Relaxed structures from a DFT study of Be on C's site next to Sn on C's site in C (Fd-3m)

They can include metastable forms and reference structures, such as a clean host or a free molecule. Learned potentials proposed many of the starting structures, and made any amorphous part.

A periodic cell (BeC254Sn, charge +1, net moment 1 μB), relaxed in DD-r2SCAN (17.3% exact exchange):
256
Lattice="-7.0916 7.0916 7.0916 7.0916 -7.0916 7.0916 7.0916 7.0916 -7.0916" pbc="T T T"
C 6.205 6.202 -6.201
C 7.093 5.317 -5.315
C 5.319 7.091 -5.316
C 6.205 4.431 -4.432
C 4.433 6.205 -4.432
C 4.431 9.75 -4.43
C 7.088 3.546 -3.544
C 5.319 5.317 -3.548
C 3.549 7.095 -3.547
C 5.317 8.864 -3.547
C 3.547 10.635 -3.545
C 2.664 2.661 -2.658
C 4.432 4.426 -2.666
C 7.965 4.438 -2.652
C 2.666 6.209 -2.664
C 6.203 6.205 -2.663
C 4.433 7.978 -2.663
C 2.659 9.75 -2.66
C 9.696 2.681 -2.602
C 3.547 1.772 -1.772
C 7.084 1.774 -1.769
C 5.317 3.54 -1.777
C 1.784 3.553 -1.771
C 3.548 5.308 -1.787
C 7.084 5.319 -1.773
C 5.317 7.086 -1.782
C 3.544 8.861 -1.779
C 1.773 10.634 -1.771
C 10.59 1.772 -1.73
C 8.825 3.553 -1.736
C 2.662 0.887 -0.882
C 6.201 0.889 -0.887
C 9.723 0.886 -0.858
C 0.91 2.673 -0.86
C 4.431 2.657 -0.887
C 7.956 2.661 -0.866
C 2.663 4.43 -0.888
C 6.2 4.423 -0.892
C 0.886 6.21 -0.885
C 4.43 6.181 -0.912
C 2.654 7.97 -0.901
C 6.207 7.973 -0.898
C 4.433 9.747 -0.894
C 0.003 -0.004 0.007
C 3.547 -0.001 0.003
C 7.09 0.007 -0.001
C 10.629 0 0.012
C 1.783 1.774 0.012
C 5.316 1.773 0.001
C 8.847 1.775 0.018
C 3.546 3.542 0
C 7.079 3.542 0.008
C 0 3.554 0.014
C 1.768 5.311 -0.003
C 5.317 5.299 -0.018
C 3.54 7.048 -0.046
C 7.094 7.086 -0.012
C 1.755 8.86 -0.019
C 5.316 8.856 -0.022
C 0.002 10.635 0.003
C 3.553 10.626 0.001
C 4.408 7.912 0.821
C 2.663 -0.89 0.891
C 6.209 -0.873 0.883
C 9.751 -0.886 0.892
C 0.889 0.887 0.892
C 4.431 0.888 0.888
C 7.971 0.891 0.896
C 11.521 0.886 0.894
C -0.887 2.662 0.894
C 2.664 2.658 0.892
C 6.198 2.658 0.892
C 9.746 2.66 0.895
C 0.884 4.431 0.893
C 4.431 4.424 0.883
C 7.976 4.427 0.889
C -0.891 6.212 0.897
C 2.65 6.187 0.876
C 6.205 6.175 0.858
C 0.873 7.972 0.882
C 2.648 9.727 0.871
C -0.887 9.751 0.888
C 0.892 11.519 0.892
C 3.438 8.702 1.637
C 5.323 7.045 1.725
C 3.553 -1.773 1.785
C 10.64 -1.773 1.774
C 7.123 -1.734 1.766
C 1.774 -0.001 1.777
C 5.319 0.006 1.774
C 8.87 0.011 1.776
C -0.001 1.772 1.776
C 3.547 1.773 1.776
C 7.086 1.774 1.779
C 10.636 1.775 1.778
C -1.777 3.546 1.778
C 1.772 3.542 1.775
C 5.315 3.541 1.774
C 8.863 3.544 1.777
C -0.012 5.311 1.777
C 3.539 5.307 1.768
C 7.092 5.305 1.766
C -1.775 7.097 1.779
C 1.734 7.056 1.766
C -0.004 8.863 1.773
C -1.772 10.636 1.775
C 1.781 10.627 1.785
C 6.266 7.906 2.536
C 8.002 6.18 2.646
C 2.605 7.921 2.639
C 9.756 -2.656 2.659
C 2.648 -2.643 2.685
C 6.249 -2.609 2.654
C 0.879 -0.878 2.663
C 4.433 -0.878 2.664
C 7.994 -0.867 2.662
C -0.889 0.888 2.661
C 2.659 0.888 2.661
C 6.203 0.891 2.662
C 9.754 0.891 2.661
C 0.885 2.657 2.66
C 4.431 2.658 2.661
C 7.977 2.659 2.662
C -0.893 4.428 2.662
C 2.655 4.425 2.659
C 6.205 4.425 2.658
C -2.66 6.206 2.662
C 0.864 6.186 2.659
C 4.427 6.19 2.653
C -0.89 7.979 2.662
C 0.882 9.749 2.662
C -2.659 9.751 2.66
Sn 4.698 9.462 2.95
C 8.879 -1.758 3.545
C -0.005 0.004 3.545
C 3.544 0.007 3.55
C 7.093 0.009 3.547
C 1.772 1.773 3.545
C 5.317 1.775 3.547
C 8.864 1.775 3.547
C -0.005 3.541 3.545
C 3.545 3.542 3.544
C 7.091 3.543 3.547
C -1.776 5.318 3.547
C 1.756 5.302 3.545
C 5.312 5.307 3.541
C 3.499 7.05 3.548
C -3.545 7.092 3.547
C -0.008 7.089 3.546
C 7.127 7.052 3.514
C -1.774 8.865 3.546
C 1.759 8.864 3.547
C -3.543 10.636 3.543
C 7.13 -3.503 3.555
C 1.755 -1.753 3.552
C 5.316 -1.75 3.556
C 3.438 -3.409 3.709
C 8.003 -2.632 4.435
C 2.654 -0.871 4.442
C 6.207 -0.874 4.439
C 0.885 0.889 4.43
C 4.433 0.891 4.434
C 7.976 0.89 4.431
C -0.888 2.657 4.429
C 2.662 2.658 4.428
C 6.203 2.659 4.432
C -2.66 4.432 4.432
C 0.88 4.424 4.429
C 4.429 4.426 4.434
C 7.981 4.428 4.433
C -4.429 6.202 4.433
C -0.891 6.206 4.431
C 2.631 6.178 4.434
C 6.202 6.179 4.428
C -2.66 7.98 4.432
C 0.877 7.976 4.435
C -0.89 9.749 4.432
C 6.266 -4.308 4.505
C 4.408 -2.593 4.499
C 4.301 7.916 4.495
C 7.094 -1.76 5.325
C 1.77 0.008 5.32
C 5.317 0.01 5.325
C 8.862 0 5.312
C 0.002 1.772 5.311
C 3.549 1.775 5.317
C 7.087 1.775 5.316
C -1.773 3.545 5.313
C 1.778 3.544 5.309
C 5.319 3.544 5.32
C -3.544 5.317 5.32
C -0.001 5.32 5.312
C 3.538 5.308 5.32
C 7.095 5.312 5.324
C -5.314 7.088 5.324
C -1.775 7.096 5.316
C 1.761 7.088 5.323
C 5.291 7.063 5.348
C 7.126 -5.286 5.359
C 5.323 -3.497 5.367
C 3.54 -1.726 5.363
C 6.202 -6.2 6.232
C 4.427 -4.425 6.221
C 2.65 -2.648 6.224
C 6.205 -2.63 6.236
C 0.886 -0.887 6.202
C 4.43 -0.86 6.231
C 2.666 0.892 6.202
C 6.203 0.891 6.206
C 0.902 2.658 6.186
C 4.433 2.66 6.206
C 7.97 2.656 6.198
C -4.429 4.428 6.209
C -0.883 4.436 6.192
C 2.659 4.427 6.205
C 6.205 4.429 6.209
C -6.204 6.203 6.208
C -2.66 6.213 6.199
C 0.881 6.205 6.206
C 4.418 6.185 6.227
C 5.312 -5.313 7.104
C 3.539 -3.54 7.104
C 1.768 -1.769 7.1
C 5.317 -1.754 7.112
C 3.548 0.015 7.103
C 7.084 0.001 7.092
C 1.788 1.774 7.077
C 5.319 1.776 7.094
C 3.548 3.545 7.092
C 0.032 3.554 7.054
C -5.314 5.314 7.097
C -1.767 5.339 7.072
C 1.778 5.322 7.089
C 5.318 5.31 7.101
C -0.842 2.666 7.929
C 4.431 -2.655 7.987
C 2.663 -0.884 7.981
C 0.911 0.885 7.952
C 4.432 0.894 7.985
C 2.664 2.66 7.976
C -2.646 4.444 7.967
C 0.898 4.44 7.972
C 4.432 4.428 7.983
C -1.609 3.686 8.725
C 0.039 1.765 8.822
C 3.546 -1.772 8.869
C 1.784 -0.001 8.858
C 3.549 1.777 8.867
C 1.78 3.55 8.861
C 2.664 0.886 9.75
C 0.896 2.664 9.748
C 2.664 -2.665 9.753
C 1.783 -1.784 10.637
C 1.782 1.778 10.633
Be -1.168 1.19 11.221
C 0.911 0.89 11.521

A periodic cell (BeC254Sn), relaxed in DD-r2SCAN (17.3% exact exchange):
256
Lattice="-7.0916 7.0916 7.0916 7.0916 -7.0916 7.0916 7.0916 7.0916 -7.0916" pbc="T T T"
C 6.192 7.983 -4.427
C 7.914 6.142 -4.311
C 5.306 5.318 -3.539
C 8.858 5.278 -3.5
C 7.049 7.086 -3.5
C 5.307 8.869 -3.541
C 4.427 4.435 -2.662
C 4.424 7.979 -2.656
C 7.978 4.406 -2.633
C 6.178 6.206 -2.633
C 5.321 3.549 -1.781
C 8.865 3.528 -1.756
C 3.541 5.332 -1.783
C 7.087 5.315 -1.762
C 5.3 7.093 -1.756
C 3.541 8.863 -1.772
C 4.441 2.669 -0.905
C 7.982 2.651 -0.882
C 11.518 2.656 -0.884
C 6.204 4.432 -0.883
C 9.752 4.409 -0.861
C 2.66 4.457 -0.91
C 0.887 6.208 -0.886
C 4.423 6.21 -0.882
C 7.974 6.202 -0.877
C 2.656 7.978 -0.886
C 6.181 7.98 -0.861
C 4.428 9.747 -0.884
C 2.669 11.501 -0.909
C 10.634 -0.001 0
C 1.766 1.818 -0.041
C 5.362 1.776 -0.041
C 8.865 1.767 0.004
C 12.398 1.779 -0.001
C 7.098 3.547 0.001
C 10.633 3.536 0.014
C 3.548 3.59 -0.041
C 1.772 5.327 -0.004
C 5.319 5.326 0.001
C 8.864 5.314 0.009
C 0.003 7.093 0.004
C 3.539 7.093 0.004
C 7.086 7.092 0.009
C 1.771 8.863 0
C 5.307 8.861 0.014
C 3.551 10.626 -0.001
C 1.802 12.378 -0.032
C 4.493 0.911 0.823
C 0.823 1.007 0.824
C 2.683 2.721 0.823
C 9.749 -0.885 0.888
C 13.274 -0.883 0.89
C 7.981 0.884 0.887
C 11.517 0.888 0.887
C 6.219 2.664 0.879
C 9.749 2.653 0.894
C 0.882 4.442 0.884
C 4.436 4.447 0.879
C 7.979 4.433 0.89
C -0.887 6.208 0.889
C 2.656 6.209 0.887
C 6.205 6.207 0.89
C 0.887 7.977 0.888
C 4.425 7.977 0.894
C 2.66 9.745 0.887
C 0.889 11.502 0.89
Be 1.23 -0.542 1.231
C 3.672 1.9 1.599
C 10.634 -1.773 1.772
C 5.335 -0.003 1.771
C 8.865 0 1.773
C 12.4 0.005 1.778
C -0.042 1.818 1.768
C 7.095 1.773 1.771
C 10.632 1.772 1.776
C 8.863 3.544 1.776
C 1.769 3.563 1.771
C 5.337 3.565 1.77
C -0.005 5.327 1.773
C 3.545 5.323 1.771
C 7.095 5.323 1.775
C 1.772 7.093 1.773
C 5.316 7.091 1.776
C -0.001 8.863 1.772
C 3.544 8.86 1.776
C 1.777 10.628 1.778
C -0.033 12.378 1.803
Sn 2.418 0.646 2.42
C 4.447 2.675 2.632
C 4.493 -0.95 2.685
C 7.98 -0.886 2.658
C 11.517 -0.887 2.661
C 6.21 0.883 2.657
C 9.748 0.886 2.659
C 0.822 2.721 2.685
C 7.977 2.658 2.659
C 11.516 2.663 2.661
C 2.655 4.438 2.657
C 6.213 4.441 2.656
C 9.747 4.433 2.66
C -0.911 4.457 2.662
C 0.886 6.209 2.658
C 4.43 6.205 2.659
C -0.887 7.978 2.657
C 2.658 7.976 2.659
C 6.204 7.976 2.66
C 0.885 9.745 2.661
C 4.435 9.744 2.661
C -0.91 11.501 2.67
C 2.663 11.512 2.664
C 5.362 -1.815 3.549
C 8.865 -1.769 3.541
C 7.095 -0.002 3.546
C 10.632 0.003 3.545
C 5.312 1.762 3.535
C 8.863 1.771 3.544
C 3.534 3.54 3.535
C 7.089 3.544 3.543
C 10.632 3.546 3.545
C -0.043 3.59 3.549
C -1.784 5.332 3.542
C 1.77 5.323 3.546
C 5.316 5.317 3.543
C 8.862 5.318 3.544
C 0.003 7.093 3.541
C 3.543 7.091 3.544
C 7.09 7.091 3.544
C -1.774 8.863 3.542
C 1.775 8.86 3.545
C 5.318 8.861 3.545
C -0.002 10.626 3.552
C 3.55 10.627 3.551
C 3.672 -0.174 3.673
C 1.598 1.9 3.673
C 4.441 -2.678 4.442
C 7.982 -2.655 4.424
C 6.219 -0.895 4.437
C 9.749 -0.88 4.426
C 4.447 0.859 4.448
C 7.977 0.886 4.431
C -0.906 2.669 4.442
C 2.631 2.675 4.448
C 6.198 2.654 4.427
C 9.748 2.654 4.428
C -2.663 4.435 4.428
C 0.877 4.447 4.437
C 4.426 4.426 4.427
C 7.977 4.429 4.429
C -0.883 6.21 4.424
C 2.658 6.205 4.431
C 6.201 6.205 4.429
C -2.657 7.979 4.425
C 0.892 7.977 4.426
C 4.426 7.976 4.428
C -0.885 9.747 4.429
C 2.659 9.744 4.436
C 2.683 -0.95 4.494
C 0.822 0.911 4.494
C 5.321 -3.554 5.323
C 8.865 -3.529 5.301
C 7.097 -1.773 5.32
C 1.769 -0.003 5.336
C 5.337 -0.004 5.338
C 8.863 0.002 5.318
C 3.534 1.762 5.313
C 7.089 1.77 5.317
C -1.782 3.549 5.323
C 5.312 3.54 5.314
C 8.864 3.536 5.309
C 1.768 3.565 5.338
C -3.541 5.318 5.308
C -0.001 5.326 5.32
C 3.542 5.317 5.317
C 7.087 5.315 5.314
C -1.757 7.093 5.301
C 1.774 7.091 5.318
C 5.307 7.092 5.309
C -3.542 8.869 5.309
C 0.013 8.861 5.309
C 3.544 8.861 5.319
C 3.548 -1.815 5.363
C -0.043 1.776 5.363
C 7.978 -4.406 6.179
C 6.204 -2.656 6.206
C 4.436 -0.895 6.22
C 2.655 0.883 6.211
C 6.213 0.883 6.214
C 0.877 2.664 6.22
C 4.426 2.654 6.2
C 7.977 2.656 6.202
C -0.884 4.432 6.206
C 2.655 4.441 6.214
C 6.202 4.43 6.203
C -2.634 6.206 6.179
C 0.889 6.207 6.206
C 4.428 6.205 6.202
C -4.429 7.983 6.193
C -0.862 7.98 6.182
C 2.658 7.976 6.206
C 6.182 7.988 6.183
C 7.087 -3.535 7.088
C 5.319 -1.773 7.099
C 3.545 -0.002 7.096
C 1.77 1.773 7.096
C 5.316 1.77 7.09
C -0.001 3.547 7.099
C 3.542 3.544 7.09
C 7.087 3.54 7.088
C -1.763 5.315 7.088
C 1.774 5.323 7.096
C 5.312 5.315 7.088
C -3.502 7.086 7.051
C 0.007 7.092 7.087
C 7.058 7.122 7.059
C -4.313 6.142 7.916
C 6.178 -4.406 7.979
C 4.423 -2.655 7.983
C 2.656 -0.886 7.982
C 0.886 0.884 7.982
C 4.43 0.886 7.979
C -0.883 2.651 7.983
C 2.658 2.658 7.979
C 6.201 2.656 7.978
C -2.634 4.406 7.979
C 0.889 4.433 7.98
C 4.428 4.429 7.978
C -0.878 6.202 7.975
C 5.3 -3.529 8.866
C 3.539 -1.769 8.866
C 1.772 0 8.866
C 5.316 0.002 8.864
C 0.003 1.767 8.866
C 3.543 1.771 8.864
C -1.757 3.528 8.866
C 1.774 3.544 8.864
C 5.307 3.536 8.865
C -3.502 5.278 8.859
C 0.007 5.314 8.865
C 2.658 0.886 9.75
C 4.426 2.654 9.749
C 2.658 4.433 9.749
C 0.887 -0.885 9.751
C 4.425 -0.88 9.75
C 0.892 2.653 9.75
C -0.862 4.409 9.753
C 3.544 0.003 10.634
C 1.775 1.772 10.634
C 0.013 3.536 10.634
C 3.544 3.546 10.634
C 2.66 -0.887 11.519
C 0.885 0.888 11.519
C -0.885 2.656 11.52
C 2.659 2.663 11.517
C 1.777 0.005 12.401
C -0.002 1.779 12.399
C 0.889 -0.883 13.276

A periodic cell (BeC254Sn, charge -1, net moment 1 μB), relaxed in DD-r2SCAN (17.3% exact exchange):
256
Lattice="-7.0916 7.0916 7.0916 7.0916 -7.0916 7.0916 7.0916 7.0916 -7.0916" pbc="T T T"
C 6.195 7.98 -4.43
C 7.883 6.111 -4.327
C 5.306 5.314 -3.543
C 8.852 5.282 -3.511
C 7.053 7.081 -3.511
C 5.309 8.867 -3.543
C 4.426 4.434 -2.663
C 4.425 7.978 -2.657
C 7.979 4.407 -2.637
C 6.179 6.207 -2.637
C 5.321 3.549 -1.782
C 8.863 3.528 -1.758
C 3.541 5.331 -1.783
C 7.087 5.315 -1.765
C 5.3 7.092 -1.758
C 3.541 8.862 -1.774
C 4.44 2.668 -0.905
C 7.982 2.651 -0.883
C 11.518 2.655 -0.884
C 6.205 4.433 -0.885
C 9.752 4.408 -0.861
C 2.66 4.457 -0.91
C 0.889 6.207 -0.884
C 4.423 6.211 -0.883
C 7.975 6.203 -0.878
C 2.656 7.978 -0.886
C 6.18 7.98 -0.861
C 4.427 9.746 -0.884
C 2.659 11.493 -0.917
C 10.635 -0.001 0
C 1.761 1.807 -0.037
C 5.362 1.774 -0.042
C 8.865 1.768 0.004
C 12.398 1.775 -0.004
C 7.098 3.547 -0.001
C 10.632 3.535 0.013
C 3.546 3.59 -0.042
C 1.772 5.326 -0.004
C 5.319 5.327 -0.001
C 8.864 5.315 0.008
C 0.007 7.093 0.009
C 3.539 7.093 0.004
C 7.086 7.092 0.008
C 1.771 8.863 0
C 5.307 8.861 0.013
C 3.547 10.626 -0.004
C 1.8 12.376 -0.034
C 4.491 0.912 0.827
C 0.791 0.991 0.793
C 2.684 2.719 0.827
C 9.749 -0.883 0.89
C 13.28 -0.887 0.887
C 7.98 0.885 0.887
C 11.518 0.886 0.886
C 6.221 2.666 0.878
C 9.749 2.652 0.893
C 0.883 4.44 0.885
C 4.438 4.449 0.878
C 7.98 4.434 0.889
C -0.886 6.207 0.89
C 2.656 6.209 0.887
C 6.206 6.208 0.889
C 0.888 7.977 0.89
C 4.424 7.978 0.893
C 2.658 9.747 0.886
C 0.885 11.508 0.887
Be 1.386 -0.386 1.387
C 3.706 1.935 1.597
C 10.635 -1.773 1.773
C 5.334 -0.001 1.772
C 8.865 0 1.774
C 12.403 0.001 1.774
C -0.038 1.807 1.762
C 7.096 1.774 1.771
C 10.633 1.77 1.775
C 8.864 3.544 1.775
C 1.771 3.563 1.772
C 5.349 3.578 1.772
C -0.005 5.326 1.774
C 3.546 5.325 1.771
C 7.099 5.327 1.775
C 1.772 7.093 1.774
C 5.316 7.092 1.775
C -0.002 8.863 1.773
C 3.542 8.861 1.775
C 1.772 10.631 1.774
C -0.035 12.376 1.802
Sn 2.513 0.742 2.515
C 4.467 2.695 2.633
C 4.491 -0.947 2.685
C 7.98 -0.886 2.658
C 11.518 -0.887 2.66
C 6.212 0.885 2.658
C 9.749 0.885 2.658
C 0.825 2.719 2.685
C 7.978 2.658 2.659
C 11.516 2.661 2.66
C 2.657 4.44 2.658
C 6.22 4.448 2.656
C 9.748 4.432 2.66
C -0.912 4.457 2.662
C 0.885 6.209 2.658
C 4.43 6.207 2.659
C -0.888 7.978 2.658
C 2.657 7.977 2.658
C 6.204 7.976 2.66
C 0.885 9.747 2.66
C 4.433 9.744 2.66
C -0.918 11.493 2.661
C 2.66 11.515 2.662
C 5.362 -1.815 3.548
C 8.865 -1.77 3.541
C 7.096 -0.003 3.547
C 10.633 0.002 3.544
C 5.322 1.767 3.541
C 8.864 1.768 3.542
C 7.092 3.547 3.544
C 10.633 3.544 3.544
C -0.043 3.59 3.548
C 3.539 3.55 3.541
C -1.785 5.331 3.542
C 1.769 5.325 3.547
C 5.318 5.321 3.544
C 8.863 5.318 3.545
C 0.002 7.093 3.541
C 3.54 7.092 3.542
C 7.09 7.091 3.545
C -1.776 8.862 3.543
C 1.774 8.861 3.544
C 5.316 8.861 3.544
C -0.006 10.626 3.549
C 3.547 10.629 3.549
C 3.707 -0.177 3.708
C 1.595 1.935 3.708
C 4.44 -2.678 4.441
C 7.982 -2.656 4.424
C 6.221 -0.895 4.439
C 9.75 -0.88 4.426
C 7.978 0.885 4.432
C -0.907 2.668 4.441
C 6.203 2.657 4.43
C 9.747 2.651 4.424
C -2.665 4.434 4.428
C 0.877 4.449 4.439
C 4.428 4.432 4.43
C 7.977 4.428 4.428
C -0.884 6.211 4.424
C 2.657 6.207 4.432
C 6.2 6.205 4.428
C -2.659 7.978 4.426
C 0.892 7.978 4.426
C 4.422 7.975 4.424
C -0.886 9.746 4.428
C 2.658 9.744 4.435
C 2.684 -0.947 4.493
C 0.825 0.912 4.493
C 4.467 0.86 4.469
C 2.631 2.695 4.469
C 5.321 -3.555 5.322
C 8.863 -3.531 5.302
C 7.098 -1.774 5.321
C 1.771 -0.001 5.336
C 8.864 0.002 5.318
C 3.539 1.767 5.323
C 7.092 1.77 5.32
C -1.783 3.549 5.322
C 5.315 3.543 5.317
C 8.865 3.529 5.303
C -3.545 5.314 5.308
C -0.002 5.327 5.321
C 3.542 5.321 5.32
C 7.089 5.317 5.314
C -1.759 7.092 5.302
C 1.773 7.092 5.318
C 5.301 7.093 5.303
C -3.545 8.867 5.31
C 0.012 8.861 5.308
C 3.542 8.861 5.318
C 3.546 -1.815 5.363
C 5.349 -0.001 5.351
C -0.043 1.774 5.363
C 1.771 3.578 5.351
C 7.979 -4.41 6.18
C 6.205 -2.658 6.206
C 4.438 -0.895 6.223
C 2.657 0.885 6.213
C 6.22 0.882 6.222
C 0.877 2.666 6.223
C 4.428 2.657 6.205
C 7.977 2.655 6.202
C -0.886 4.433 6.206
C 2.654 4.448 6.222
C 6.203 4.431 6.204
C -2.638 6.207 6.18
C 0.888 6.208 6.207
C 4.427 6.205 6.202
C 7.977 6.205 6.19
C -4.432 7.98 6.197
C -0.863 7.98 6.181
C 2.658 7.976 6.206
C 6.173 7.979 6.175
C 7.087 -3.538 7.089
C 5.319 -1.774 7.1
C 3.546 -0.003 7.098
C 1.769 1.774 7.098
C 5.318 1.77 7.094
C -0.002 3.547 7.1
C 3.542 3.547 7.094
C 7.089 3.541 7.091
C -1.767 5.315 7.089
C 1.773 5.327 7.1
C 5.313 5.317 7.091
C -3.513 7.081 7.055
C 0.006 7.092 7.088
C 7.056 7.12 7.058
C -4.329 6.111 7.885
C 6.179 -4.41 7.98
C 4.423 -2.656 7.984
C 2.656 -0.886 7.982
C 0.885 0.885 7.982
C 4.43 0.885 7.98
C -0.884 2.651 7.984
C 2.657 2.658 7.98
C 6.2 2.655 7.979
C -2.638 4.407 7.98
C 0.888 4.434 7.982
C 4.427 4.428 7.979
C -0.88 6.203 7.976
C 5.3 -3.531 8.865
C 3.539 -1.77 8.866
C 1.772 0 8.867
C 5.316 0.002 8.865
C 0.002 1.768 8.866
C 3.54 1.768 8.866
C -1.759 3.528 8.865
C 1.773 3.544 8.865
C 5.301 3.529 8.867
C -3.513 5.282 8.854
C 0.006 5.315 8.866
C 4.422 2.651 9.748
C 2.658 4.432 9.749
C 0.888 -0.883 9.751
C 4.424 -0.88 9.751
C 2.657 0.885 9.75
C 0.892 2.652 9.751
C -0.863 4.408 9.753
C 3.542 0.002 10.635
C 1.774 1.77 10.635
C 0.012 3.535 10.634
C 3.542 3.544 10.634
C 2.658 -0.887 11.52
C 0.885 0.886 11.52
C -0.886 2.655 11.52
C 2.658 2.661 11.518
C 1.772 0.001 12.404
C -0.006 1.775 12.399
